Formula  Symmetry  Case  Method  Calculated largest eigenvalue gap in the neighborhood of the Fermi level [eV]  Calculated energy gap between occupied and unoccupied states [eV]
Li2Ta2Se3S  P3m1  P substituting for Se (site 3 of 3), 1 in 12  LDA  0.589  0.000